V<sub>2</sub>RuPt (space group Cmmm, no. 65) / r2SCAN / net moment 0.00 μB/atom
BaNi<sub>2</sub>Ge<sub>2</sub> (space group I4/mmm, no. 139) / r2SCAN / electrons per atom (filled shells, Ba 5p) 6.0 / band centre from the Fermi level (filled shells, Ba 5p) -13.71 eV / electrons per atom (filled shells, Ni 3d) 8.9 / band centre from the Fermi level (filled shells, Ni 3d) -2.12 eV / electrons per atom (filled shells, Ge 4s) 1.6 / band centre from the Fermi level (filled shells, Ge 4s) -8.84 eV